Computed values

DFT-r2SCAN predicts that NaGe₂N₃ [Cmc2₁, no. 36] has a mean longitudinal polar phonon of 82 meV. r2SCAN+rVV10 and r2SCAN predicts that hexagonal MoTe₂ has a mean longitudinal polar phonon of 31 meV. r2SCAN+rVV10 and r2SCAN predicts that La₂ZrSe₅ [Pnma, no. 62] has a mean longitudinal polar phonon of 24 meV. DFT-r2SCAN gives NaHoS₂ [R3̄m, no. 166] a mean longitudinal polar phonon of 38 meV. DFT-r2SCAN gives ZnGaAlSe4 [I-4] a mean longitudinal polar phonon of 33 meV. DFT-r2SCAN predicts that CrVO4-type InPO4 [Cmcm] has a mean longitudinal polar phonon of 60 meV. DFT-r2SCAN predicts that MgSe₂O₅ [Pbcn, no. 60] has a mean longitudinal polar phonon of 61 meV. r2SCAN+rVV10 and r2SCAN predicts that Ca₃SnSe₄ [P4/mmm, no. 123] has a mean longitudinal polar phonon of 18 meV. DFT-r2SCAN gives Ge₃O₄ [Pbam, no. 55] a mean longitudinal polar phonon of 65 meV. r2SCAN+rVV10 and r2SCAN predicts that NbOI₃ [C2, no. 5] has a mean longitudinal polar phonon of 46 meV. DFT-r2SCAN predicts that MgZn3S4 [I-42m] has a mean longitudinal polar phonon of 44 meV. DFT-r2SCAN gives ZrSnO₄ [I4̄m2, no. 119] a mean longitudinal polar phonon of 82 meV. r2SCAN+rVV10 and r2SCAN gives CsPdCl₃ [Ibam, no. 72] a mean longitudinal polar phonon of 13 meV. r2SCAN+rVV10 and r2SCAN predicts that Ca3AsCl3 [Pm-3m] has a mean longitudinal polar phonon of 34 meV. r2SCAN+rVV10 and r2SCAN gives Sr2Mg2As3 [C2/m] a mean longitudinal polar phonon of 25 meV. DFT-r2SCAN gives ScAsO3 [R3m] a mean longitudinal polar phonon of 79 meV. DFT-r2SCAN predicts that TiMnIrGe [F4̄3m, no. 216] has a mean longitudinal polar phonon of 41 meV. DFT-r2SCAN gives Be₄TeO₇ [F4̄3m, no. 216] a mean longitudinal polar phonon of 112 meV. r2SCAN+rVV10 and r2SCAN gives BaYAgSe3 [Cmcm] a mean longitudinal polar phonon of 23 meV. DFT-r2SCAN predicts that chalcopyrite ZnSiP₂ [I4̄2d, no. 122] has a mean longitudinal polar phonon of 51 meV. r2SCAN+rVV10 and r2SCAN gives BiInSe₂ [R3m, no. 160] a mean longitudinal polar phonon of 18 meV. r2SCAN+rVV10 and r2SCAN predicts that MgZnSe₂ [Cm, no. 8] has a mean longitudinal polar phonon of 36 meV. DFT-r2SCAN gives Cu2MgSiSe4 [I-42m] a mean longitudinal polar phonon of 37 meV. DFT-r2SCAN predicts that Li₃Sr₂NbN₄ [Pnnm, no. 58] has a mean longitudinal polar phonon of 49 meV.